r2SCAN+U gives kagome-staircase manganese orthovanadate (remark: the magnetic order is undecided) a magnetic moment per atom of 0.38 μB/atom.

r2SCAN+rVV10 gives Ca(SH)Br (P6_3mc, hexagonal) a magnetic moment per atom of 0.00 μB/atom.

r2SCAN predicts that K2VTe3O12 (R-3m) (remark: the magnetic order is undecided) has a magnetic moment per atom of 0.06 μB/atom.

r2SCAN gives beta-V3S a magnetic moment per atom of 0.00 μB/atom.

r2SCAN gives Au3Pb (Pm-3m) a magnetic moment per atom of 0.00 μB/atom.

r2SCAN predicts that NbNi3 (Pmmn, orthorhombic) has a magnetic moment per atom of 0.00 μB/atom.

r2SCAN gives Ti3SiN2 (P6_3/mmc, hexagonal) a magnetic moment per atom of 0.00 μB/atom.

r2SCAN+rVV10 gives Cu2Ga2Te3Se (C2, monoclinic) a magnetic moment per atom of 0.00 μB/atom.

HSEsol gives Ag2HgSnTe4 (I-4, tetragonal) a magnetic moment per atom of 0.00 μB/atom.

r2SCAN predicts that AgV3O8 (P2_1/m, monoclinic) has a magnetic moment per atom of 0.00 μB/atom.

r2SCAN+rVV10 gives Li5Sn2 (R-3m, rhombohedral) a magnetic moment per atom of 0.00 μB/atom.

r2SCAN+U+rVV10 predicts that AlVSe2O8 (P2_1/c, monoclinic) has a magnetic moment per atom of 0.00 μB/atom.

r2SCANh predicts that Ag2CdSiTeSe3 (P1, triclinic) has a magnetic moment per atom of 0.00 μB/atom.

r2SCANh gives LiZnBO3 (Cc, monoclinic) a magnetic moment per atom of 0.00 μB/atom.

r2SCAN+rVV10 gives GaAlSbAs (R3m) a magnetic moment per atom of 0.00 μB/atom.

r2SCAN+rVV10 predicts that CaRh3Ge7 (R-3c, rhombohedral) has a magnetic moment per atom of 0.00 μB/atom.